First-principles data

At the PET-OMat-S (machine-learned potential) level, Ta7PbW8 (#38) (middle one of the dopant pairs) shows an E(pair) − E(isolated defects) of 0.023 eV.